Computed values

Compound & Space group & Theory & Net moment [μB per atom] \\
\hline
PdMn$_{2}$O$_{6}$ & P$\bar{3}$1m & r2SCAN+U+rVV10 & 0.00 \\
Br$_{8}$CoK$_{3}$Na$_{3}$ & R$\bar{3}$m, #166 & r2SCAN+U+rVV10 & 0.00 \\
FeBrF$_{3}$ & P2$_{1}$ & r2SCAN+U+rVV10 & 0.00 \\
NpCe$_{3}$Rb$_{3}$S$_{8}$ & R$\bar{3}$m & r2SCAN+rVV10 & 0.40 \\
Ga$_{2}$Sc$_{5}$Si & I4/mcm & r2SCAN & 0.12 \\
NiPbNa$_{2}$F$_{6}$ & C2/m & r2SCAN+U & 0.00 \\
Mg$_{2}$Ca$_{2}$Sr & P2$_{1}$/m & r2SCAN & 0.02 \\
RuCo$_{2}$YC & P4/mmm & r2SCAN & 0.00 \\
FeMoO4 & P2/c & r2SCAN+U & 0.00 \\
KO$_{7}$Pu$_{2}$Rb$_{2}$ & I4/mmm, #139 & r2SCAN & 0.00 \\
RuRbCsF$_{6}$ & P312 & r2SCAN & 0.22 \\
La$_{5}$Ge$_{2}$Bi$_{2}$ & Cmce & r2SCAN+rVV10 & 0.08 \\